Computed values

| Formula | Space group | Method | Result |
|---|---|---|---|
| KLaTe2 | No. 164 | r²SCAN+rVV10 | magnetic moment per atom 0.0 μ_B/atom |
| Mg3P2 | No. 164 | an independent-particle absorption spectrum (r²SCAN, shifted to HSE06's gap) | ion-clamped dielectric constant within the independent-particle approximation (IPA) 8.09; long-wavelength birefringence in the independent-particle approximation 0.105; zero-frequency IPA refractive index n(0) 2.84; spread of the absorption onset energy E_onset between polarisations 0.48 eV; calculated optical absorption edge minus bandgap 1.13 eV |
| CaMgGaN | Pmmn | r²SCAN+rVV10 | magnetic moment per atom 0.0 μ_B/atom |
| wolframite-type InO4Ta | - | DD-r²SCANH with spin-orbit coupling | calculated band gap 6.2 eV |